DFT results

tetragonal silver tetraiodocadmate (#121), +1.2% (100) biaxial strain by DFT-PBEsol → static relative permittivity 6.9